Computed values

Formula; Space group; Method; ΔH_f [eV per atom]
copper niobate; P-1; r2SCAN meta-GGA; -2.4